{"compound": "GaPtCu2", "space_group": "P21/m", "method": "r2SCAN", "average volume per atom [Å3/atom]": 13.3}
{"compound": "Cu3Sc5", "space_group": "P4/mmm", "method": "r2SCAN", "average volume per atom [Å3/atom]": 19.1}
{"compound": "BiAu5Pd6", "space_group": "Immm", "method": "r2SCAN", "average volume per atom [Å3/atom]": 16.8}
{"compound": "C12H12ClNO2S3", "space_group": "P-1", "method": "r²SCAN+rVV10", "average volume per atom [Å3/atom]": 11.3}
{"compound": "Pt6RhCo5", "space_group": "Immm", "method": "r2SCAN", "average volume per atom [Å3/atom]": 13.7}
{"compound": "ZrMnSrN3", "space_group": "P21/m", "method": "r2SCAN", "average volume per atom [Å3/atom]": 15.4}
{"compound": "Hg2NaF5", "space_group": "Cmcm", "method": "r2SCAN", "average volume per atom [Å3/atom]": 17.8}
{"compound": "CaPbCr2O8", "space_group": "P-3m1", "method": "r2SCAN", "average volume per atom [Å3/atom]": 16.4}